Relaxed structures from a DFT study of Sb on Se's site in free-standing monolayer 1T-SnSe2

They can include metastable forms and reference structures, such as a clean host or a free molecule. Learned potentials proposed many of the starting structures, and made any amorphous part.

A slab (SbSe71Sn36, charge -2, net moment 1 μB), relaxed in r2SCAN+rVV10:
108
Lattice="22.8928 0 0 -11.4464 19.8258 0 0 0 19" pbc="T T F"
Se 9.537 1.1 7.743
Se 13.358 1.09 7.742
Se 11.436 4.412 7.745
Se -3.804 11.018 7.74
Se -0.006 11.013 7.739
Se 3.826 11.017 7.743
Se 7.621 11.021 7.749
Se 15.251 11.022 7.746
Se -5.723 14.321 7.743
Se -1.908 14.305 7.72
Se 1.913 14.316 7.725
Se 5.727 14.31 7.745
Se -3.827 17.63 7.738
Se 0.012 17.631 7.721
Se 3.814 17.629 7.742
Se 1.943 1.08 7.794
Se 5.721 1.092 7.787
Se 17.174 1.1 7.793
Se 20.948 1.08 7.802
Se -0.001 4.448 7.799
Se 7.621 4.409 7.776
Se 15.291 4.409 7.775
Se -1.905 7.708 7.79
Se 1.91 7.697 7.79
Se 5.713 7.693 7.778
Se 9.532 7.693 7.752
Se 13.363 7.705 7.753
Se 17.182 7.684 7.774
Se 11.458 11.03 7.754
Se 9.549 14.337 7.782
Se 13.346 14.326 7.779
Se -7.624 17.629 7.789
Se 7.643 17.628 7.794
Se 3.771 4.39 7.857
Se 19.106 4.389 7.86
Se 11.438 17.67 7.861
Sn 7.629 -0.002 9.332
Sn 11.447 -0.001 9.306
Sn 15.264 0 9.335
Sn 9.541 3.299 9.328
Sn 13.354 3.3 9.327
Sn 7.627 6.605 9.347
Sn 11.447 6.608 9.323
Sn 15.269 6.605 9.346
Sn -5.719 9.915 9.326
Sn -1.906 9.911 9.332
Sn 1.908 9.911 9.332
Sn 5.723 9.915 9.329
Sn 9.541 9.912 9.326
Sn 13.355 9.913 9.324
Sn -7.625 13.218 9.33
Sn -3.814 13.217 9.306
Sn 0.001 13.215 9.297
Sn 3.818 13.216 9.31
Sn 7.629 13.218 9.332
Sn -5.723 16.524 9.332
Sn -1.907 16.521 9.296
Sn 1.91 16.521 9.299
Sn 5.725 16.522 9.336
Sn 0.002 0.03 9.438
Sn 3.801 0.009 9.387
Sn 19.092 0.007 9.393
Sn 1.881 3.289 9.433
Sn 5.726 3.289 9.391
Sn 17.17 3.292 9.391
Sn -3.804 6.614 9.39
Sn 0.002 6.593 9.389
Sn 3.806 6.615 9.394
Sn 11.448 13.223 9.351
Sn -9.524 16.526 9.394
Sn 9.528 16.527 9.397
Sn -1.879 3.287 9.452
Se 7.689 2.192 10.926
Se 11.441 2.191 10.895
Se 15.225 2.194 10.927
Se 5.743 5.527 10.95
Se 9.55 5.508 10.905
Se 13.346 5.519 10.906
Se 17.151 5.519 10.948
Se -3.825 8.847 10.925
Se -0.008 8.839 10.92
Se 3.845 8.846 10.926
Se 7.628 8.812 10.909
Se 11.459 8.804 10.902
Se 15.248 8.813 10.906
Se -5.714 12.126 10.896
Se -1.906 12.131 10.885
Se 1.908 12.14 10.888
Se 5.72 12.117 10.898
Se 9.537 12.117 10.911
Se 13.36 12.106 10.907
Se -7.592 15.376 10.928
Se -3.809 15.407 10.886
Se 0.011 15.413 10.873
Se 3.793 15.407 10.89
Se 7.616 15.377 10.929
Se -5.695 18.709 10.919
Se -1.893 18.726 10.886
Se 1.895 18.716 10.886
Se 5.695 18.718 10.924
Se 3.901 2.174 10.993
Se 18.981 2.176 10.999
Se -1.931 5.605 10.996
Se 1.931 5.6 10.995
Se 11.439 15.393 10.953
Se -9.469 18.665 10.995
Se 9.47 18.659 11
Sb 0.022 2.193 11.28

A slab (SbSe71Sn36, charge +2, net moment 1 μB), relaxed in HSE06:
108
Lattice="22.9362 0 0 -11.4681 19.8634 0 0 0 19" pbc="T T F"
Se -0.104 4.549 7.598
Se 2.075 0.87 7.708
Se 18.905 4.535 7.672
Se 17.189 1.088 7.919
Se 21.05 1.141 7.861
Se 15.217 4.423 7.918
Se 3.937 4.466 7.91
Se -1.926 7.741 7.903
Se 17.131 7.793 7.889
Se 9.552 1.091 8.045
Se 13.362 1.096 7.995
Se 7.654 4.406 8.003
Se 11.443 4.412 7.992
Se 1.937 7.717 8.001
Se 5.748 7.733 7.98
Se 9.56 7.736 7.98
Se 13.348 7.744 7.961
Se -3.827 11.044 7.995
Se 0.01 11.027 8.004
Se 3.821 11.033 8.006
Se 7.649 11.044 7.995
Se 11.463 11.049 7.997
Se 15.277 11.06 7.994
Se -5.723 14.336 8.038
Se -1.91 14.339 8.035
Se 1.91 14.336 8.02
Se 5.737 14.347 8.003
Se 9.563 14.348 8.01
Se 13.383 14.339 8.018
Se -7.616 17.601 8.024
Se -0.006 17.647 8.033
Se 3.818 17.641 7.993
Se 7.659 17.648 7.973
Se 11.475 17.613 7.987
Se 5.753 1.1 8.081
Se -3.817 17.648 8.059
Sn 1.823 3.215 8.605
Sn 20.743 3.422 9.033
Sn 17.104 3.297 9.434
Sn 19.028 6.685 9.365
Sn 13.352 3.307 9.546
Sn 7.685 6.641 9.546
Sn 11.468 6.628 9.55
Sn 15.254 6.636 9.488
Sn -0.025 6.674 9.452
Sn 17.18 9.95 9.539
Sn -1.923 9.959 9.543
Sn 11.485 19.745 9.502
Sn 3.807 19.85 9.537
Sn 7.625 19.851 9.499
Sn 5.816 3.316 9.595
Sn 9.58 3.305 9.588
Sn 3.887 6.67 9.558
Sn 9.563 9.944 9.56
Sn 13.368 9.94 9.555
Sn 1.916 9.963 9.58
Sn 5.75 9.959 9.559
Sn -3.817 13.237 9.596
Sn 0.003 13.247 9.59
Sn 7.645 13.246 9.57
Sn 11.466 13.238 9.582
Sn 15.294 13.228 9.594
Sn 3.827 13.253 9.577
Sn -5.703 16.515 9.622
Sn -1.897 16.539 9.614
Sn 1.913 16.547 9.584
Sn 9.54 16.532 9.576
Sn 13.403 16.501 9.589
Sn 5.728 16.554 9.559
Sn -7.596 19.773 9.571
Sn -3.781 19.837 9.641
Sn 0.009 19.851 9.595
Se 19.174 2.291 10.904
Se -1.798 5.272 10.853
Se 17.253 5.505 10.977
Se 15.307 2.222 11.084
Se 5.745 5.524 11.109
Se 9.563 5.525 11.128
Se 13.402 5.52 11.096
Se -3.808 8.747 11.058
Se -0.03 8.782 11.094
Se 3.822 8.833 11.133
Se 7.641 8.828 11.119
Se 11.467 8.825 11.119
Se 15.298 8.805 11.091
Se -5.722 12.103 11.15
Se -1.908 12.111 11.148
Se 5.732 12.14 11.139
Se 9.552 12.141 11.138
Se 13.375 12.128 11.144
Se 3.832 15.455 11.142
Se 7.638 15.46 11.135
Se 11.469 15.469 11.145
Se -9.494 18.761 11.146
Se 1.93 18.763 11.142
Se 5.743 18.791 11.096
Se 9.509 18.786 11.106
Se 7.665 2.214 11.185
Se 11.483 2.209 11.15
Se 1.911 12.132 11.152
Se -7.64 15.43 11.172
Se -3.806 15.428 11.185
Se 0.014 15.439 11.166
Se -5.724 18.748 11.186
Se -1.883 18.747 11.19
Se 4.008 2.145 11.345
Se 1.944 5.735 11.283
Sb 1.632 3.165 11.402

A slab (SbSe71Sn36, charge +2, net moment 1 μB), relaxed in HSE06:
108
Lattice="22.9362 0 0 -11.4681 19.8634 0 0 0 19" pbc="T T F"
Se 18.992 4.45 7.345
Se 15.104 4.479 7.414
Se 0.035 4.338 7.474
Se 3.97 4.46 7.472
Se 1.942 7.724 7.53
Se -1.913 7.753 7.474
Se 17.154 7.762 7.513
Se 7.665 4.401 7.647
Se 11.419 4.406 7.627
Se 9.547 7.74 7.619
Se 5.765 7.751 7.592
Se 13.328 7.77 7.573
Se 3.83 11.047 7.627
Se -3.832 11.063 7.606
Se 0.009 11.058 7.598
Se 7.651 11.055 7.648
Se 15.271 11.074 7.638
Se 21.043 1.01 7.684
Se 5.711 1.081 7.739
Se 9.552 1.091 7.714
Se 13.4 1.085 7.683
Se 11.459 11.064 7.655
Se -5.744 14.375 7.708
Se -1.913 14.366 7.68
Se 1.923 14.37 7.68
Se 5.736 14.362 7.696
Se 9.57 14.36 7.712
Se 13.368 14.391 7.737
Se -3.835 17.659 7.738
Se 0.008 17.66 7.714
Se 3.858 17.676 7.732
Se 1.849 1.072 7.783
Se 17.347 1.098 7.772
Se 7.659 17.647 7.761
Se -7.668 17.67 7.792
Se 11.467 17.741 7.857
Sn 16.94 3.432 8.844
Sn 20.866 3.4 8.759
Sn 2.141 3.401 8.914
Sn 0.004 6.643 9.015
Sn -3.841 6.684 8.999
Sn 3.857 6.657 9.109
Sn 15.24 6.674 9.072
Sn -1.909 9.951 9.126
Sn 5.798 3.302 9.223
Sn 9.55 3.309 9.246
Sn 13.3 3.306 9.178
Sn 7.656 6.631 9.186
Sn 11.447 6.635 9.171
Sn 1.91 9.945 9.151
Sn 5.734 9.937 9.191
Sn 9.553 9.936 9.21
Sn 13.369 9.946 9.193
Sn -5.743 9.961 9.153
Sn 3.82 13.241 9.233
Sn -3.82 13.251 9.234
Sn 0.002 13.251 9.221
Sn -7.644 13.25 9.26
Sn 7.631 13.219 9.252
Sn 11.478 13.223 9.274
Sn -5.726 16.55 9.321
Sn -1.907 16.55 9.283
Sn 5.734 16.532 9.308
Sn 9.561 16.465 9.335
Sn 1.913 16.555 9.278
Sn -3.812 19.85 9.303
Sn -0.001 19.852 9.274
Sn 3.826 19.86 9.297
Sn -9.551 16.541 9.375
Sn 7.743 19.749 9.382
Sn -7.636 19.845 9.367
Sn 22.921 0.002 9.47
Se -1.9 5.432 10.486
Se 17.264 5.412 10.54
Se 1.848 5.414 10.591
Se 15.345 2.304 10.696
Se 5.698 5.525 10.723
Se 13.416 5.528 10.688
Se -3.816 8.77 10.663
Se -0.014 8.768 10.66
Se 3.783 8.782 10.722
Se 15.322 8.78 10.711
Se 7.643 2.226 10.839
Se 11.478 2.224 10.812
Se 3.748 2.29 10.765
Se 9.559 5.534 10.77
Se 7.63 8.815 10.759
Se 11.476 8.813 10.756
Se -5.718 12.101 10.784
Se -1.907 12.096 10.757
Se 1.901 12.107 10.767
Se 5.706 12.094 10.795
Se 9.549 12.109 10.808
Se 13.399 12.094 10.811
Se -3.806 15.426 10.846
Se 0.006 15.432 10.826
Se 3.815 15.441 10.839
Se 1.918 18.776 10.849
Se 19.743 2.158 10.926
Se -7.623 15.419 10.884
Se 7.613 15.374 10.863
Se 11.479 15.386 10.895
Se -5.71 18.769 10.897
Se -1.895 18.759 10.856
Se 5.743 18.802 10.881
Se 9.492 18.552 11.004
Se -9.512 18.747 10.973
Sb -0.736 1.785 11.655

A slab (SbSe71Sn36, charge +1), relaxed in HSE06:
108
Lattice="22.9362 0 0 -11.4681 19.8634 0 0 0 19" pbc="T T F"
Se 20.798 1.123 7.566
Se 2.106 1.111 7.719
Se 19.02 4.605 7.735
Se 4.003 4.516 7.766
Se 0.013 4.297 7.867
Se -1.916 7.758 7.946
Se 11.471 17.548 7.941
Se 5.738 1.1 8.022
Se 7.707 4.422 7.991
Se 1.905 7.739 7.955
Se 9.575 7.727 8.026
Se 5.767 7.765 7.979
Se 17.141 7.779 7.988
Se 7.647 11.049 8.037
Se 11.468 11.019 8.017
Se -3.842 11.07 8.016
Se 0.005 11.071 8.037
Se 15.286 11.06 8.019
Se 9.546 14.315 8.031
Se 13.376 14.353 8.023
Se 17.17 0.952 8.079
Se 9.553 1.089 8.096
Se 13.357 1.104 8.132
Se 11.483 4.403 8.091
Se 15.241 4.406 8.113
Se 13.376 7.706 8.052
Se 3.815 11.059 8.051
Se -5.734 14.362 8.059
Se -1.912 14.37 8.08
Se 1.906 14.361 8.108
Se 5.722 14.37 8.107
Se -7.658 17.646 8.068
Se 7.645 17.633 8.133
Se -3.832 17.661 8.093
Se -0.018 17.669 8.121
Se 3.817 17.662 8.163
Sn -0.075 0.14 8.635
Sn 20.795 3.443 9.077
Sn 2.15 3.454 9.155
Sn 5.814 3.332 9.491
Sn -0.022 6.688 9.509
Sn 3.848 6.696 9.49
Sn 19.063 6.673 9.493
Sn 9.573 3.316 9.64
Sn 7.668 6.637 9.562
Sn 11.478 6.62 9.633
Sn 15.287 6.625 9.63
Sn 9.557 9.921 9.596
Sn 13.384 9.92 9.596
Sn 17.194 9.941 9.579
Sn -1.921 9.956 9.563
Sn 1.9 9.961 9.589
Sn 5.736 9.95 9.595
Sn -3.82 13.241 9.616
Sn 7.625 13.221 9.629
Sn 11.474 13.192 9.576
Sn 15.301 13.221 9.599
Sn -0.007 13.256 9.646
Sn 9.543 16.449 9.626
Sn 13.393 16.491 9.619
Sn -7.606 19.836 9.581
Sn 7.566 19.827 9.613
Sn -3.798 19.858 9.65
Sn 11.468 0.004 9.693
Sn 15.255 0.018 9.723
Sn 13.365 3.313 9.701
Sn 17.141 3.322 9.716
Sn 3.807 13.252 9.662
Sn -5.717 16.534 9.652
Sn 5.694 16.544 9.726
Sn -1.908 16.556 9.669
Sn 1.896 16.559 9.704
Se -1.884 5.422 10.926
Se 1.9 5.432 10.943
Se 3.603 2.242 10.981
Se 19.938 2.033 11.051
Se 5.677 5.491 11.059
Se -3.797 8.818 11.11
Se 0.019 8.804 11.129
Se 3.803 8.799 11.129
Se 7.625 8.812 11.149
Se 11.478 15.398 11.146
Se 7.557 2.231 11.173
Se 11.419 2.222 11.247
Se 9.516 5.542 11.177
Se 13.368 5.546 11.225
Se 17.252 5.723 11.204
Se 11.446 8.839 11.171
Se 15.288 8.848 11.16
Se -5.732 12.13 11.168
Se -1.913 12.132 11.177
Se 1.901 12.119 11.202
Se 5.726 12.118 11.198
Se 9.557 12.128 11.161
Se 13.372 12.145 11.156
Se -7.652 15.427 11.19
Se -3.827 15.441 11.215
Se -0.019 15.433 11.242
Se 7.637 15.409 11.23
Se -5.758 18.798 11.197
Se -1.934 18.763 11.243
Se 15.153 2.158 11.319
Se 3.822 15.423 11.276
Se -9.441 18.652 11.285
Se 1.892 18.756 11.276
Se 5.751 18.782 11.276
Sb -0.147 0.358 11.434
Se 9.414 18.512 11.42

A slab (SbSe71Sn36, charge +1), relaxed in HSE06:
108
Lattice="22.9362 0 0 -11.4681 19.8634 0 0 0 19" pbc="T T F"
Se -0.094 4.526 7.594
Se 18.879 4.538 7.694
Se 2.147 0.833 7.757
Se 20.989 1.107 7.926
Se -1.926 7.735 7.895
Se 17.117 7.796 7.918
Se 17.172 1.078 7.987
Se 15.199 4.422 7.974
Se 3.953 4.469 7.961
Se 1.955 7.72 8.006
Se 5.761 7.737 8.046
Se 13.334 7.752 8.03
Se -3.83 11.042 8.009
Se 0.019 11.029 8.011
Se 3.837 11.038 8.047
Se 3.825 17.636 8.048
Se 9.552 1.095 8.12
Se 13.351 1.1 8.059
Se 7.654 4.405 8.087
Se 11.431 4.415 8.074
Se 9.556 7.743 8.068
Se 7.663 11.063 8.08
Se 11.458 11.073 8.097
Se 15.261 11.075 8.052
Se -5.722 14.337 8.09
Se -1.906 14.339 8.063
Se 1.92 14.337 8.056
Se 5.751 14.355 8.076
Se 9.588 14.402 8.15
Se 13.362 14.387 8.149
Se -7.616 17.578 8.123
Se -3.813 17.641 8.116
Se 7.679 17.642 8.084
Se -0.002 17.651 8.078
Se 5.766 1.085 8.164
Se 11.487 17.788 8.304
Sn 1.831 3.17 8.595
Sn 20.724 3.384 9.025
Sn -0.016 6.648 9.43
Sn 19.034 6.668 9.372
Sn 17.096 3.29 9.483
Sn 15.253 6.636 9.535
Sn -1.919 9.946 9.537
Sn 19.122 0.002 9.58
Sn 13.345 3.308 9.615
Sn 7.677 6.636 9.628
Sn 11.463 6.632 9.63
Sn 3.876 6.657 9.597
Sn 13.366 9.948 9.628
Sn 17.183 9.945 9.565
Sn 1.917 9.954 9.591
Sn 5.751 9.962 9.62
Sn -3.815 13.232 9.622
Sn 0.006 13.242 9.607
Sn 3.835 13.256 9.623
Sn -1.896 16.538 9.65
Sn 1.919 16.549 9.623
Sn 5.742 16.569 9.634
Sn 3.809 19.853 9.591
Sn 5.8 3.299 9.666
Sn 9.569 3.303 9.674
Sn 9.563 9.952 9.65
Sn -7.639 13.237 9.662
Sn 7.656 13.268 9.66
Sn 11.468 13.263 9.712
Sn -5.706 16.516 9.692
Sn -7.62 19.757 9.657
Sn -3.785 19.833 9.71
Sn 0.008 19.85 9.655
Sn -9.539 16.539 9.765
Sn 9.567 16.592 9.756
Sn 0.043 0.077 9.963
Se -1.805 5.256 10.829
Se 19.148 2.324 10.961
Se 17.25 5.514 11.006
Se 15.294 2.235 11.144
Se -3.795 8.73 11.062
Se -0.037 8.767 11.08
Se 15.309 8.804 11.135
Se 11.481 2.207 11.222
Se 5.727 5.519 11.171
Se 9.56 5.529 11.21
Se 13.403 5.527 11.159
Se 3.811 8.829 11.164
Se 7.632 8.827 11.194
Se 11.472 8.825 11.199
Se -5.697 12.075 11.185
Se -1.902 12.094 11.156
Se 1.904 12.12 11.173
Se 5.719 12.136 11.2
Se 9.544 12.132 11.239
Se 13.393 12.114 11.23
Se -3.788 15.412 11.225
Se 0.017 15.428 11.193
Se 7.616 15.447 11.237
Se 3.823 15.454 11.191
Se -1.871 18.738 11.243
Se 1.926 18.759 11.191
Se 5.72 18.809 11.158
Se 7.66 2.221 11.266
Se 1.909 5.744 11.278
Se -7.594 15.378 11.264
Se 11.473 15.444 11.315
Se -5.694 18.748 11.254
Se 9.387 18.764 11.318
Se 3.972 2.141 11.406
Sb 1.587 3.148 11.383
Se -9.324 18.652 11.369

A slab (SbSe71Sn36, net moment 1 μB), relaxed in HSE06:
108
Lattice="22.9362 0 0 -11.4681 19.8634 0 0 0 19" pbc="T T F"
Se 0.024 4.433 7.738
Se 19.039 4.456 7.697
Se 13.372 1.104 7.822
Se 17.201 1.097 7.794
Se 21.028 1.071 7.756
Se 11.453 4.412 7.836
Se 15.268 4.416 7.796
Se -1.908 7.732 7.784
Se 1.933 7.732 7.793
Se 5.737 7.71 7.831
Se 9.553 7.72 7.835
Se 13.371 7.729 7.82
Se 17.187 7.743 7.792
Se -3.828 11.044 7.818
Se 0.001 11.044 7.796
Se 3.827 11.038 7.797
Se 7.652 11.032 7.815
Se 11.47 11.042 7.837
Se 15.284 11.049 7.834
Se 5.735 14.344 7.801
Se -1.92 14.354 7.826
Se 1.907 14.35 7.805
Se 9.572 14.352 7.839
Se 7.653 17.637 7.806
Se -0.009 17.661 7.828
Se 3.819 17.653 7.803
Se 1.948 1.075 7.871
Se 5.73 1.103 7.899
Se 9.547 1.103 7.857
Se 3.79 4.385 7.901
Se 7.624 4.405 7.868
Se -5.738 14.355 7.856
Se 13.375 14.369 7.872
Se -7.648 17.659 7.902
Se -3.832 17.661 7.864
Se 11.476 17.702 7.917
Sn 20.952 3.355 9.118
Sn 17.18 3.303 9.332
Sn -3.827 6.645 9.325
Sn 0.021 6.62 9.336
Sn 7.642 -0.001 9.44
Sn 1.89 3.302 9.45
Sn 9.555 3.308 9.417
Sn 13.373 3.308 9.384
Sn 3.824 6.636 9.405
Sn 7.644 6.619 9.411
Sn 11.466 6.621 9.393
Sn 15.286 6.623 9.364
Sn -5.735 9.938 9.38
Sn -1.906 9.939 9.359
Sn 1.913 9.935 9.356
Sn 5.733 9.938 9.371
Sn 9.557 9.931 9.391
Sn 13.378 9.933 9.394
Sn -7.643 13.244 9.417
Sn -3.822 13.246 9.396
Sn 0 13.246 9.369
Sn 3.822 13.243 9.36
Sn 7.64 13.24 9.375
Sn 11.469 13.243 9.416
Sn 9.546 16.543 9.419
Sn -5.735 16.556 9.441
Sn -1.914 16.555 9.402
Sn 1.909 16.553 9.372
Sn 5.733 16.551 9.365
Sn 7.66 19.848 9.351
Sn -0.003 19.861 9.399
Sn 3.821 19.856 9.366
Sn 0.002 0.015 9.479
Sn 3.81 0.008 9.478
Sn 5.735 3.301 9.464
Sn -9.547 16.553 9.471
Se -1.899 5.452 10.848
Se 15.312 2.209 10.93
Se 19.18 2.235 10.858
Se 13.394 5.516 10.941
Se 17.229 5.505 10.891
Se -3.812 8.809 10.924
Se -0.01 8.825 10.908
Se 7.642 8.838 10.95
Se 15.301 8.816 10.94
Se 3.828 8.861 10.936
Se -1.906 12.133 10.937
Se 1.91 12.138 10.923
Se 5.727 12.141 10.93
Se 0.007 15.445 10.943
Se 3.822 15.449 10.927
Se 7.618 15.424 10.944
Se 1.918 18.758 10.941
Se 5.73 18.771 10.919
Se 7.677 2.212 11.005
Se 11.489 2.207 10.964
Se 5.734 5.536 10.984
Se 9.568 5.523 10.968
Se 1.913 5.613 10.96
Se 11.471 8.826 10.954
Se -5.722 12.119 10.962
Se 9.546 12.134 10.953
Se 13.382 12.124 10.97
Se -7.63 15.415 11.007
Se -3.81 15.439 10.975
Se 11.455 15.436 10.994
Se 9.472 18.706 10.979
Se -5.72 18.753 11.011
Se -1.897 18.755 10.976
Se 3.867 2.2 11.051
Se -9.517 18.715 11.061
Sb 0.008 2.211 11.303

A slab (SbSe71Sn36, charge -1), relaxed in HSE06:
108
Lattice="22.9362 0 0 -11.4681 19.8634 0 0 0 19" pbc="T T F"
Se -0.093 4.535 7.598
Se 2.125 0.834 7.738
Se 18.861 4.53 7.724
Se 20.975 1.059 7.918
Se 3.921 4.486 7.918
Se -1.934 7.749 7.909
Se 17.124 7.763 7.943
Se 17.168 1.078 8.009
Se 15.218 4.428 7.989
Se 1.95 7.692 7.982
Se 5.764 7.743 8.03
Se 13.342 7.752 8.037
Se -0.007 11.049 8.03
Se -3.81 11.053 8.034
Se 5.767 1.044 8.139
Se 9.558 1.089 8.115
Se 13.355 1.077 8.072
Se 7.688 4.417 8.064
Se 11.422 4.419 8.071
Se 9.561 7.72 8.055
Se 3.854 11.057 8.052
Se 7.643 11.073 8.075
Se 11.475 11.08 8.095
Se 15.256 11.074 8.066
Se -5.718 14.336 8.102
Se -1.902 14.317 8.084
Se 1.92 14.34 8.078
Se 5.745 14.338 8.085
Se 9.586 14.401 8.146
Se 13.365 14.365 8.144
Se -7.605 17.587 8.115
Se -3.821 17.646 8.119
Se 3.808 17.645 8.067
Se 0.02 17.658 8.091
Se 7.684 17.651 8.091
Se 11.469 17.791 8.287
Sn 1.833 3.176 8.58
Sn 20.738 3.372 9.037
Sn -0.022 6.659 9.436
Sn 19.052 6.657 9.413
Sn 17.104 3.292 9.505
Sn 19.127 0.003 9.59
Sn 5.799 3.305 9.645
Sn 13.347 3.31 9.626
Sn 7.67 6.633 9.611
Sn 11.461 6.63 9.627
Sn 15.256 6.634 9.553
Sn 3.871 6.657 9.575
Sn -1.914 9.946 9.564
Sn 1.917 9.939 9.606
Sn 9.559 9.948 9.644
Sn 13.367 9.945 9.634
Sn 17.19 9.938 9.592
Sn 5.746 9.958 9.617
Sn -3.814 13.231 9.646
Sn 0.011 13.234 9.634
Sn 3.832 13.247 9.639
Sn 1.919 16.546 9.645
Sn 5.742 16.565 9.648
Sn -7.62 19.768 9.643
Sn 3.81 19.853 9.614
Sn 9.566 3.302 9.664
Sn -7.637 13.236 9.669
Sn 7.655 13.265 9.662
Sn 11.468 13.262 9.706
Sn -5.704 16.521 9.694
Sn -1.894 16.535 9.666
Sn -3.79 19.837 9.702
Sn 0.007 19.849 9.663
Sn -9.541 16.548 9.753
Sn 9.568 16.593 9.751
Sn 0.039 0.089 9.935
Se -1.842 5.334 10.849
Se 19.153 2.311 10.981
Se 17.237 5.508 11.032
Se -3.781 8.727 11.093
Se -0.07 8.742 11.109
Se 11.459 2.201 11.226
Se 15.312 2.224 11.165
Se 9.555 5.527 11.199
Se 13.395 5.549 11.171
Se 5.723 5.564 11.163
Se 1.896 5.719 11.243
Se 3.853 8.802 11.171
Se 7.62 8.814 11.185
Se 11.486 8.818 11.2
Se 15.285 8.797 11.156
Se -5.705 12.104 11.206
Se -1.903 12.098 11.183
Se 1.911 12.144 11.198
Se 5.728 12.133 11.206
Se 13.388 12.116 11.232
Se 9.548 12.152 11.238
Se -3.811 15.406 11.242
Se 0.032 15.418 11.217
Se 3.816 15.442 11.21
Se 7.642 15.439 11.243
Se -5.695 18.749 11.248
Se -1.878 18.759 11.249
Se 1.924 18.759 11.209
Se 5.728 18.823 11.176
Se 7.685 2.204 11.257
Se -7.591 15.382 11.261
Se 11.467 15.441 11.306
Se 9.403 18.763 11.317
Se 3.93 2.104 11.402
Sb 1.559 3.108 11.36
Se -9.334 18.675 11.359

A slab (SbSe71Sn36, charge +2, net moment 1 μB), relaxed in rev-vdW-DF2:
108
Lattice="23.0873 0 0 -11.5437 19.9942 0 0 0 19" pbc="T T F"
Se 19.121 4.486 7.343
Se 0.031 4.367 7.427
Se 4.021 4.52 7.401
Se 15.24 4.484 7.43
Se -1.932 7.785 7.478
Se 1.966 7.795 7.502
Se 5.813 7.818 7.542
Se 17.28 7.811 7.519
Se 21.115 1.035 7.583
Se 1.97 1.113 7.55
Se 5.784 1.095 7.648
Se 13.466 1.099 7.63
Se 7.733 4.44 7.578
Se 11.514 4.439 7.587
Se 9.631 7.796 7.57
Se 13.436 7.805 7.553
Se -3.857 11.12 7.602
Se 0.012 11.124 7.589
Se 3.853 11.126 7.603
Se 7.71 11.132 7.6
Se 11.551 11.123 7.608
Se 15.388 11.142 7.622
Se 9.631 14.42 7.619
Se 9.612 1.097 7.657
Se 17.395 1.067 7.677
Se -5.777 14.449 7.679
Se -1.926 14.447 7.658
Se 1.923 14.448 7.651
Se 5.776 14.456 7.66
Se 13.471 14.486 7.682
Se 7.679 17.747 7.708
Se -7.716 17.766 7.713
Se -3.857 17.766 7.688
Se -0.014 17.765 7.667
Se 3.856 17.769 7.667
Se 11.513 17.837 7.744
Sn 21.01 3.443 8.758
Sn 17.083 3.414 8.918
Sn 2.175 3.465 8.875
Sn 0.022 6.699 9.048
Sn 0.125 0.079 9.093
Sn -3.865 6.721 9.056
Sn 3.902 6.727 9.101
Sn 15.355 6.7 9.111
Sn 5.851 3.34 9.172
Sn 9.621 3.337 9.234
Sn 13.395 3.332 9.187
Sn 7.719 6.683 9.167
Sn 11.533 6.679 9.175
Sn -5.773 10.014 9.192
Sn -1.915 10.007 9.168
Sn 1.929 10.013 9.175
Sn 5.785 10.015 9.196
Sn 9.624 10.001 9.197
Sn 13.468 10 9.208
Sn 0 13.329 9.243
Sn 3.838 13.325 9.247
Sn 7.686 13.307 9.233
Sn 11.565 13.298 9.247
Sn 9.627 16.534 9.242
Sn -7.682 13.324 9.273
Sn -3.84 13.325 9.258
Sn -5.753 16.648 9.313
Sn 5.731 16.638 9.297
Sn -1.923 16.651 9.284
Sn 1.905 16.655 9.274
Sn 7.673 19.889 9.334
Sn -7.628 19.972 9.3
Sn -3.823 19.979 9.283
Sn -0.017 19.979 9.263
Sn 3.798 19.977 9.261
Sn -9.583 16.634 9.352
Se -1.876 5.435 10.564
Se 1.908 5.485 10.631
Se 17.39 5.465 10.64
Se 3.76 2.296 10.738
Se 5.746 5.557 10.736
Se 13.494 5.56 10.749
Se 0.009 8.827 10.737
Se 7.672 2.241 10.848
Se 11.552 2.236 10.846
Se 15.428 2.284 10.751
Se 9.626 5.578 10.799
Se -3.834 8.816 10.752
Se 15.426 8.833 10.782
Se 3.829 8.853 10.771
Se 7.7 8.88 10.792
Se 11.543 8.877 10.797
Se -1.913 12.179 10.829
Se 1.916 12.184 10.83
Se 5.775 12.21 10.841
Se 9.613 12.208 10.826
Se 19.848 2.142 10.927
Se -5.756 12.176 10.851
Se 13.483 12.191 10.853
Se -7.678 15.519 10.922
Se -3.83 15.531 10.894
Se -0.003 15.53 10.875
Se 3.837 15.539 10.885
Se 7.682 15.543 10.883
Se 11.551 15.512 10.883
Se -9.588 18.895 10.889
Se -5.743 18.906 10.912
Se -1.921 18.881 10.888
Se 1.906 18.9 10.877
Se 5.688 18.914 10.896
Se 9.306 18.611 11.27
Sb 22.073 0.864 11.657
